DFT results

Ti4GeC2Sb (P-6m2) by PET-OMAD-S (machine-learned potential) -> volume 13.7 Å³ per atom
MnCd3Se4 (R3m) by HSE12s (remark: not the ground state) -> volume 28.3 Å³ per atom
MoNbSi2 (P3m1) by PET-OMat-S (machine-learned potential) -> volume 15.6 Å³ per atom
Al5Ag (P2/m) by WC -> volume 16.4 Å³ per atom
Sr2GeO4 (P2_1/m), at 6 GPa by WC -> volume 14.2 Å³ per atom
MgAs2O6 (C2/m) by HSE -> volume 12.6 Å³ per atom
Zn4AgAu2 (R-3m) by r²SCAN -> volume 16.6 Å³ per atom
ZrSnS2Se2 (P-3m1) by r²SCAN+rVV10 -> volume 24.2 Å³ per atom
Ga2Al4P3Sb3 (P-4m2) by PET-MAD-S 1.6+D3(BJ) (machine-learned potential) -> volume 24.2 Å³ per atom
Al2GaAs3 (P3m1) by PET-MAD-S 1.6 (machine-learned potential) -> volume 22.9 Å³ per atom
SnZr2Zn (I4/mmm) by r²SCAN-L -> volume 20.3 Å³ per atom
RhPdCa2 (Fm-3m) by PET-OMat-S (machine-learned potential) -> volume 21.0 Å³ per atom
CdBe4Te5 (I-4m2) by HISS -> volume 24.5 Å³ per atom
IrNaSe2 (R-3m) by GGA-PBEsol -> volume 20.3 Å³ per atom
Mg4PbSeTe4 (I4/mmm) by PET-MAD-S 1.6 (machine-learned potential) -> volume 27.0 Å³ per atom
CuLaAs2 (R-3m) by GGA-PBEsol -> volume 20.3 Å³ per atom